Q: What does LDA on r2SCAN+rVV10 geometries give for a shorted parallel-plate capacitor made of (0001)-oriented WZ Al0.67Sc0.33N and (111)-oriented, titanium-terminated TiN electrodes (8 cation planes thick, ordered alloy with zigzag chains of the rarer cation, rock-salt TiN strained to fit the film, abrupt single-domain model, polarized from bottom to top, with one added N atom in the layer of cation plane 7 from the bottom, one per 55 Å², neutral cell) (remark: not checked against measurements; the electrode is strained by up to 5.6%; the defect may be spread over several sites)?
A: The added-N formation energy with N2 at 0 K as reference, no corrections is 1.45 eV.

Task: estimate the DFT (r2SCAN) result for Mo diffusing by the vacancy mechanism in RuSi [Pm-3m, #221] (Si-site substitutional–vacancy pair, vacancy also on the Si site) (remark: not checked against measurements; an upper bound; activation energies built on it missed their lab check).
Answer: migration barrier in all three dimensions 3.26 eV and highest transition-state energy among the impurity hops, referenced to the ground-state impurity–vacancy complex 2.49 eV

Q: What does r2SCAN on HSE06 geometries give for Mo on Si's site in 3C-SiC [F-43m] (3C polytype, charge +1, spin 1/2, about D2d symmetry, nucleus: Si with 4 C at 1.88 to 1.89 Å, 6.18 Å from the atom with the most spin, mean of 8 alike) (remark: the isotropic part lacks core polarization)?
A: The ²⁹Si isotropic hf coupling (A_xx + A_yy + A_zz)/3 is -1.96 MHz and the anisotropic ²⁹Si hyperfine constant b (A∥ = a + 2b) is -0.15 MHz.

Q: What does DFT (r2SCAN) give for a complex of a C dopant on an O site and an Y dopant on a Hf site in HfO2 [Pca21, #29] (charge state 0, 4-fold coordinated O site, C1 symmetry)?
A: The length of the defect's C-O bond is 1.463 Å and the net spin magnetic moment is 1 μB.

Q: What does r2SCAN-D4/SMD//B3LYP-D4 with no outer waters give for the aqueous conversion of [Bi(C5H7O2)(OH)(H2O)2]⁺ (roughly square pyramidal, singlet, ligand bound by 2 carbonyl O) to [Bi(C5H7O2)(OH)(H2O)]⁺ (seesaw, singlet, ligand bound by 2 carbonyl O) (balanced by liquid water; ligand, in any protonation state: acetylacetonate) (remark: not checked against measurements)?
A: The standard Gibbs energy change at 25 °C is 0.3 kJ mol⁻¹.

Task: estimate the r2SCAN+rVV10 result for Hf0.5Zr0.5O2 in the monoclinic P21/c phase, La substituting on 12.5% of cation sites and F on 6.25% of anion sites (zero stress, one Hf14Zr14La4O60F4 special quasirandom structure (SQS)).
Answer: mass density 7.652 g/cc and effective polar phonon frequency 313 cm^-1

Q: What does optB88-vdW on rev-vdW-DF2 geometries give for an ordered monolayer of the carboxylic acid C12H25NO2 (R-COOH → RCOO* + ½ H2, R = 11-aminoundecyl) on clean Cu(100) (2-molecule cell, 4.51 molecules/nm²) (remark: not checked against measurements; noisy by about 0.05 eV)?
A: The bare-substrate work function is 4.85 eV.

Task: estimate the r2SCAN with half a core hole result for an O atom (neighbours Ga at 1.89 Å (which has 4 O), Ga at 1.98 Å (4 O), Ga at 1.98 Å (4 O), In at 2.57 Å (5 O); 2.51 Å from the defect) at an O vacancy (charge +2; the missing O was bonded to 2 In and 1 Ga; nearest metals Ga at 2.2 Å, In at 2.5 Å, In at 2.6 Å, Ga at 3.1 Å and In at 3.4 Å) in amorphous InGaZnO_x (In/Ga/Zn molar ratio 1/4/1) (spectral broadening 1 eV, measured ZnO peak used as the energy calibration standard) (remark: not checked against measurements; a learned potential made the glass).
Answer: absolute height of the 1st of 2 peaks in the oxygen K-edge absorption spectrum 1.23 Mb and O K-edge XAS peak cross-section (peak 2 of 2) 1.45 Mb

Q: What does r2SCAN+rVV10//rev-vdW-DF2 give for AlH3(N(CH3)3) adsorbed on Al/Sc-terminated Al3Sc(111) precovered with 2.5 Me-amd per nm² (2.03 nm² cell, Me-amd: N,N'-dimethylacetamidinate) (remark: the same calculation in rev-vdW-DF2 missed its lab check on clean surfaces; the layer rearranges into a higher form than its reference, and a lower one may exist; it may split as it lands; an adsorbed state may be short-lived; the clean surface's cell may differ in width)?
A: The change in adsorption energy relative to the clean surface (positive = weaker binding) is 0.53 eV.

Q: What does LAK on r2SCAN geometries give for the O atom (of those within 4 Å) whose 1s level changes most at interstitial H (charge -1) in amorphous In-Ga-O with In:Ga = 2:1 (remark: such values missed their lab check; a learned potential made the glass; some sites aren't minima in HSE06; some sites include a lasting rearrangement of the glass; most sites probably have a lower form)?
A: The mean magnitude of the nuclear quadrupole coupling constant C_Q of ¹⁷O over the 6 sites bonded to 3 In is 5.25 MHz, the 6-site mean of the magnitude of C_Q = eQV_zz/h for O-17 bound to 3 In and 1 Ga is 2.21 MHz and the mean magnitude of the nuclear quadrupole coupling constant C_Q of ¹⁷O over the 4 sites bonded to 4 In is 2.66 MHz.

Task: estimate the LAK with a full core hole on r2SCAN geometries result for an O atom (neighbours Ga at 1.85 Å (which has 4 O), In at 2.09 Å (5 O), In at 2.14 Å (4 O); 2.57 Å from the defect) at an O vacancy (charge +2; the missing O was bonded to 3 In; nearest metals In at 2.2 Å, In at 2.4 Å, In at 2.7 Å, Ga at 2.8 Å and Zn at 3.3 Å) in amorphous InGaZnO_x (In/Ga/Zn molar ratio 2/3/1) (spectral broadening 1 eV, measured ZnO peak used as the energy calibration standard) (remark: such values missed their lab check; a learned potential made the glass).
Answer: O K-edge XANES onset energy at σ = 0.25 Mb 531.85 eV, normalized first moment of the O K-edge XAS spectrum over 528–548 eV 538.24 eV, X-ray absorption peak energy E_p (O K edge, 1st of 4 peaks) 532.9 eV, hν at the 2nd of 4 O K-edge absorption maxima 535.0 eV, E_peak (O K-edge absorption, peak 3 of 4) 536.9 eV and O K-edge XAS peak position (4th of 4 peaks) 540.4 eV

Q: What does DFT (LDA) give for (Mg, Sn) co-doped layered hexagonal GaN with 12.5% Mg and 12.5% Sn on the cation sites, layers held flat (zero stress, one Ga36Mg6Sn6N48 special quasirandom structure (SQS)) (remark: not checked against measurements)?
A: The E − E_wz is 362.9 meV per formula unit.